Q: What does HSE06 give for a GaAl$_2$P$_2$Sb(010) slab (Cm, No. 8) (d$_{slab}$ = 10.0 Å)?
A: The mean nearest-neighbour (NN) spacing is 2.395 Å, the film thickness (nucleus to nucleus) is 8.931 Å and the smallest interatomic separation is 2.312 Å.

Q: What does r2SCAN+SOC give for Cu substituting for Mg in Mg2Sc3Hf (P4/mmm) (1 in 8)?
A: The DOS within ~0.4 eV of E$_F$ is 0.976 states/eV per atom.

Task: estimate the HSE06 result for a (110) slab of Fe-Pt-Ni compound Fe$_4$Pt$_3$Ni (P4/mmm, No. 123) (d$_{slab}$ = 7.5 Å) (remark: doubtful: it includes the strain energy of another functional's geometry).
Answer: specific surface energy 2.0 J m-2

Task: estimate the r2SCAN+rVV10 result for a neutral Te-on-Zr antisite in ZrPt2S2Te4 (P3m1) (36-atom cell).
Answer: DOS within ~0.4 eV of E$_F$ 0.375 states/eV per atom